Compound, Symmetry, System, Functional, Result, experiment
In2Mn2N3Cl3, P-6m2, -, PET-OMat-S (machine-learned potential), bulk modulus 66 GPa, -
zinc-blende ZnS, F-43m, "+2.4% biaxial strain in the (001) plane, other dimensions held", GLLB-SC, mean electron mass 0.20 m_e, "unstrained ZnS (zincblende, F-43m): electron mass 0.34 m_e (average mass at zone centre)"
NiCoIrSi6, I4mm, -, MACE-MPA-0 (machine-learned potential), volume 14 Å³/atom, -
SnZrSi2O8, Immm, "biaxial ε∥ = -4.5%, (001) plane", r²SCAN, mean electron mass 1.26 m_e, -